Simulation summary

The Mg–Zr complex (MgAl–ZrAl) in 2H-AlN (charge -1, spin 1/2, about Cs symmetry, nucleus: N with 3 Al at 1.86 to 1.87 Å and 1 Zr at 2.25 Å, 2.25 Å from the atom with the most spin) was studied in r2SCAN on HSE06 geometries (remark: in a test radical the isotropic part was over 25% off the all-electron value), where its isotropic hyperfine parameter A$_{iso}$ of ¹⁴N equals -0.50 MHz and its ¹⁴N anisotropic hyperfine constant b (A∥ = a + 2b) equals 1.43 MHz.

The C–O complex (CB–ON) in zinc blende BN (charge +1, spin 1/2, about C3v symmetry, nucleus: N with 4 B at 1.54 to 1.56 Å, 3.72 Å from the atom with the most spin, mean of 3 alike) was studied in PBEsol on HSE06 geometries, where its isotropic hyperfine parameter A$_{iso}$ of ¹⁴N equals 5.06 MHz, its ¹⁴N anisotropic hyperfine constant b (A∥ = a + 2b) equals 0.47 MHz, its ¹⁴N nuclear quadrupole coupling constant equals 0.09 MHz and its N↑ − N↓ in the atom's Voronoi cell equals 0.008 electrons.